DFT-HSE06 gives a Cuᵢ center in rhombohedral YOF (remark: a lower state may be missing; less sure for a partly filled d or f shell; the host's gap may be too narrow; this method missed its lab check) a transition level above valence band (+2/+1) of 1.70 eV, a transition level below conduction band (+2/+1) of 4.93 eV, a transition level above valence band (+1/-1) of 5.49 eV and a transition level below conduction band (+1/-1) of 1.14 eV.
DD-RSH-CAM gives Ge on Mo's site in 2H-MoSe2 in P63/mmc a transition level above valence band (0/-1) of 0.43 eV, a transition level below conduction band (0/-1) of 0.95 eV, a transition level above valence band (-1/-2) of 0.95 eV and a transition level below conduction band (-1/-2) of 0.44 eV.
DD-r²SCAN gives a C_{O} center in beta-Ga₂O₃ in C2/m, monoclinic (ground-state configuration in each charge state) (remark: not checked against measurements) a transition level above valence band (0/-1) of 4.20 eV, a pressure coefficient of the transition level's height above the valence band (0/-1) of 1 meV/GPa and a pressure coefficient of the transition level's depth below the conduction band (0/-1) of 44 meV/GPa.
DD-r²SCAN predicts that a Cᵢ center in zinc-blende Si₀.₅Ge₀.₅ (ordered alloy, ground-state structure in each charge state) (remark: not checked against measurements) has a transition level above valence band (0/-1) of 0.75 eV, a pressure coefficient of the transition level's height above the valence band (0/-1) of -5 meV/GPa and a pressure coefficient of the transition level's depth below the conduction band (0/-1) of -11 meV/GPa.
dielectric-dependent range-separated hybrid r²SCAN gives W on Zr's site in free-standing monolayer 1T-ZrS2 (remark: such values missed their lab check) a transition level above valence band (+2/+1) of 0.88 eV, a transition level below conduction band (+2/+1) of 1.98 eV, a transition level relative to the vacuum level (+2/+1) of -6.63 eV, a transition level above valence band (+1/0) of 1.31 eV, a transition level below conduction band (+1/0) of 1.54 eV and a transition level relative to the vacuum level (+1/0) of -6.19 eV.
DD-RSH-CAM + a hydrogenic model with r²SCAN's band mass gives an Alᵢ center in rhombohedral Bi₂Te₃ in R3̄m, rhombohedral (remark: a lower state may be missing; spin-orbit coupling matters here, and is left out; this method missed its lab check) a transition level above valence band (+1/0) of 0.70 eV and a transition level below conduction band (+1/0) of 0.00 eV.
r²SCAN with HSE06 band edges predicts that a Fe_{Mg} center in MgO (remark: less sure for a partly filled d or f shell; the host's gap may be too narrow; this method missed its lab check) has a transition level above valence band (+2/+1) of 0.67 eV, a transition level below conduction band (+2/+1) of 5.87 eV, a transition level above valence band (+1/0) of 3.25 eV, a transition level below conduction band (+1/0) of 3.29 eV, a transition level above valence band (0/-1) of 5.99 eV and a transition level below conduction band (0/-1) of 0.55 eV. As measured, MgO (Fm-3m) has a defect level below the conduction band of 3.3 eV (single crystal, for Fe, donor, Fe2+/Fe3+ on Mg site, high-temperature conductivity) and a defect level below the conduction band of 3.31 eV (for Fe, donor, Fe2+/Fe3+ on Mg site, thermal ionisation, bulk).
rev-vdW-DF2 predicts that Fe substituting for W in free-standing monolayer 2H-WSe₂ (remark: its spin or shape changed in this method; such values missed their lab check) has a transition level above valence band (+1/0) of 0.30 eV, a transition level below conduction band (+1/0) of 1.30 eV, a transition level relative to the vacuum level (+1/0) of -5.02 eV, a transition level above valence band (0/-1) of 1.23 eV, a transition level below conduction band (0/-1) of 0.37 eV and a transition level relative to the vacuum level (0/-1) of -4.08 eV.
r²SCAN with HSE06 band edges predicts that a Tiᵢ center in AlN (remark: a lower state may be missing; less sure for a partly filled d or f shell; the host's gap may be too narrow) has a transition level above valence band (+2/+1) of 3.74 eV, a transition level below conduction band (+2/+1) of 1.86 eV, a transition level above valence band (+1/0) of 4.90 eV and a transition level below conduction band (+1/0) of 0.69 eV.
DFT-HSE06 gives interstitial Ti inside the layer in free-standing monolayer InSe (remark: the same atoms are lower as another defect; such values missed their lab check) a transition level above valence band (+1/0) of 1.31 eV, a transition level below conduction band (+1/0) of 0.96 eV, a transition level relative to the vacuum level (+1/0) of -5.13 eV, a transition level above valence band (0/-1) of 2.03 eV, a transition level below conduction band (0/-1) of 0.24 eV and a transition level relative to the vacuum level (0/-1) of -4.41 eV.
DFT-r2SCAN predicts that an extra Ir atom in amorphous HfO2 (mean over cells' lowest sites) (remark: not checked against measurements; a learned potential made the glass) has a transition level above valence band (+3/+1) of 1.62 eV and a transition level above valence band (+1/-1) of 2.82 eV.
DD-RSH-CAM gives an In_{Si} center in Si₂ON₂ in Cmc2₁, orthorhombic (remark: a lower state may be missing; the host's gap may be too wide; this method missed its lab check) a transition level above valence band (+3/+1) of 0.68 eV, a transition level below conduction band (+3/+1) of 7.43 eV, a transition level above valence band (+1/0) of 1.19 eV, a transition level below conduction band (+1/0) of 6.91 eV, a transition level above valence band (0/-1) of 1.92 eV and a transition level below conduction band (0/-1) of 6.19 eV.
DFT-r2SCAN predicts that the C_{As}-Hᵢ associate in c-BAs (ground-state configuration in each charge state) (remark: not checked against measurements) has a transition level above valence band (0/-1) of 0.84 eV, a pressure coefficient of the transition level's height above the valence band (0/-1) of 9 meV/GPa and a pressure coefficient of the transition level's depth below the conduction band (0/-1) of -16 meV/GPa.
DFT-r2SCAN gives Be on Hf's site in monoclinic HfO2 in P21/c (net spin 0 μB at charge 0 and 1 μB at charge -1, in a metastable form at charge -1) (remark: it has rearranged away from the named sites; the same atoms are lower as another defect; one charge is never the lowest (negative U); this method missed its lab check) a transition level above valence band (0/-1) of 0.95 eV and a transition level below conduction band (0/-1) of 3.64 eV.
DD-r²SCAN gives the P_{Si}-Oᵢ associate in α-quartz SiO₂ in P3₂21, trigonal (ground-state configuration in each charge state) (remark: not checked against measurements) a transition level above valence band (+1/0) of 4.22 eV, a pressure coefficient of the transition level's height above the valence band (+1/0) of 1 meV/GPa and a pressure coefficient of the transition level's depth below the conduction band (+1/0) of 128 meV/GPa.
DFT-r2SCAN predicts that interstitial O in a non-crystalline In-Ga-Zn mixed oxide (In:Ga:Zn = 2:1:1 by moles of metal) (peroxide configuration when the defect charge is 0, one O coordinated by Ga (2.01 Å) and In (2.18 Å), the other by three In (2.20, 2.21, 2.60 Å)) (remark: a learned potential made the glass; not checked against measurements, and a related check on crystals missed; one site in one model) has a transition level above valence band (0/-2) of 0.93 eV.